DFT results

Sr2RhH7 [C2/c] by r²SCAN -> nearest-neighbour Rh–H distance 1.64 Å, nearest-neighbour Sr–H distance 2.45 Å
CuGa$_8$ [I4/mmm, No. 139] by r²SCAN -> nearest-neighbour Ga–Ga distance 2.75 Å, nearest-neighbour Cu–Ga distance 2.80 Å
Ba$_3$Au$_4$Ge$_2$ [C2/m, No. 12] by r²SCAN -> nearest-neighbour Au–Ge distance 2.55 Å, nearest-neighbour Ba–Au distance 3.45 Å
YScMgIn [F-43m, No. 216] by r²SCAN -> nearest-neighbour Sc–Mg distance 3.17 Å, nearest-neighbour Y–In distance 3.17 Å, nearest-neighbour Y–Mg distance 3.17 Å
Ba$_2$IrAl$_2$ [R-3m, No. 166] by r²SCAN -> nearest-neighbour Ir–Al distance 2.54 Å, nearest-neighbour Ba–Al distance 3.44 Å
YPbH [P-6m2] by r²SCAN -> nearest-neighbour Y–H distance 2.13 Å, nearest-neighbour Y–Pb distance 3.34 Å
SrRh$_5$As$_2$ [Immm, No. 71] by r²SCAN -> nearest-neighbour Rh–As distance 2.35 Å, nearest-neighbour Sr–As distance 3.19 Å
A15 Fe by r²SCAN -> nearest-neighbour Fe–Fe distance 2.29 Å